Simulation summary

## monolayer α-In2Se3 (tetrahedral side up) atop monolayer α-In2Se3 (tetrahedral side down) in the AbBcA BaCcB arrangement, under a vertical pressure of 0.5 GPa, sites lettered from the bottom, anions in capitals
r2SCAN+rVV10 results
remark: not checked against measurements; a layer's own planes slip at some shifts, so it may keep its form only by symmetry
interlayer separation measured between the facing planes of atoms: 2.976 Å
Δφ (electrostatic potential in vacuum, above minus below): 22.4 mV
wavenumber of the rigid-layer shear mode: 13.8 cm^-1
layer-breathing mode (LBM) frequency for rigid layers: 24.2 cm^-1
atom-averaged electrostatic potential of the upper layer minus that of the lower layer: 21.9 mV
transferred electron density Δn (bottom layer → top layer): -0.84 ×10¹² cm⁻²